Simulation summary

- LiTaO3(11-20) with a Cu(111) overlayer: r2SCAN+rVV10 (remark: this method failed a lab check: work of separation) work of separation 0.960 J/m²
- KAgO(101) with a K2Se(110) overlayer, coincidence cell 2: r2SCAN+rVV10 work of separation 0.351 J/m², shortest distance across 2.63 Å, interface dipole 1.15 eV
- Ti3N in R-3m: DFT (r2SCAN) volume 13.7 Å³ per atom
- InAs/Al0.5625In0.4375As heterostructure, strained to InP (001): HSE06 + SOC electron barrier from the first layer into the second 0.780 eV, hole barrier from the first layer into the second 0.429 eV, calculated first layer's gap 0.319 eV, calculated second layer's gap 1.53 eV
- CdTe(100) with a MgO(100) overlayer: r2SCAN+rVV10 work of separation 0.424 J/m², shortest distance across 2.40 Å, interface dipole -1.16 eV
- CaMnO3(010)/SrMnO3(100): r2SCAN+rVV10 with HSE06 band edges valence offset (film less substrate) -0.236 eV, conduction offset (film less substrate) -0.276 eV
- WN(10-12) with a Cu(100) overlayer: r2SCAN+rVV10 work of separation 4.05 J/m², shortest distance across 2.49 Å, contact potential 0.226 eV
- NaBr(110)/La2SiO5(010): r2SCAN+rVV10 with HSE06 band edges valence offset (film less substrate) 0.477 eV, conduction offset (film less substrate) -0.427 eV
- P63/mmc Cr2AlC(0001) on I-42d CuAlTe2(110): r2SCAN+rVV10 with HSE06 band edges (remark: this method failed a lab check: a barrier's change between two metals on one substrate) electron barrier 0.962 eV, hole barrier 1.15 eV
- CdF2(110) with a ScNi2(110) overlayer: r2SCAN+rVV10 shortest distance across 1.95 Å, interface dipole -0.294 eV
- BaBi on amorphous SiO2: r2SCAN with HSE06 band edges (remark: a learned potential made the glass; doubtful) hole barrier 6.17 eV
- FeF2(001) with an Au(100) overlayer: r2SCAN+rVV10 (remark: this method failed a lab check: work of separation) work of separation 1.05 J/m²